DFT results

crystal, system, theory, "shortest C–O bond length, q = -3 [Å]", "C displacement from the ideal lattice site, charge state -3 [Å]"
hafnon (hafnium silicate), C at the Hf position, DD-RSH-CAM, 1.25, 1.41